free-standing (010) slab of polar orthorhombic (Pca21) Hf0.5Zr0.5O2 with 4 cation layers, polar axis: c, ordering: alternate Hf/Zr planes, surface substitution: O → 2 F, count on each face: 2 per 27 Å² cell by r²SCAN+rVV10 (remark: not checked against measurements; it may have no barrier to the lower form; only metastable) -> magnitude of the cation off-centring relative to the anions, perpendicular to the surface, at the centre of the film 0.024 Å